First-principles data

1. TiCdP<sub>2</sub>O<sub>8</sub> in C2/m: Hartree-Fock theoretical smallest direct gap 13.38 eV